At the r2SCAN level, the (101)[010] symmetric tilt grain boundary in C11b MoSi2 (uniaxial tensile strain along the GB normal, no Poisson contraction, 0 K, 30-site bicrystal, narrowest width 3.2 Å, GB separation 15 Å, cutoff energy 450 eV) shows a mean lateral stress (at the highest normal stress, tension positive) of 10.5 GPa and a shear stress on the boundary plane (at the highest normal stress) of 0.0 GPa.
According to r2SCAN, Pb substituting for Al at the Σ9 (221)[1-10] symmetric tilt grain boundary in fcc Al (one Pb atom per 0.48 nm² of boundary, pulled along its normal at 0 K with the lateral lattice held, 80-site bicrystal 5.6 Å across at its narrowest with boundaries 14 Å apart) (remark: a rearranged structure's, as it gave way in part first, so it may depend much on the loading steps) has a mean lateral stress (at the highest normal stress, tension positive) of 4.1 GPa and a shear stress on the boundary plane (at the highest normal stress) of 0.5 GPa.